At the PBE level, Ag2NiSn (Pmmn) shows a DOS within ~0.2 eV of E_F of 0.482 states/eV per atom.